Simulation summary

[r2SCAN on PBEsol geometries] Cu (Fm3̄m), randomly located hydrogen interstitial defects (H_i), concentration of 12.0 per 100 host sites: DOS at E_F = 0.24 states/(eV atom)
[DFT (PBEsol)] amorphous solid Ru₆₅C₃₅, melt-and-quench method (remark: some light atoms bonded to each other; not fully relaxed; a learned potential made the glass): DOS at E_F = 0.76 states/(eV atom)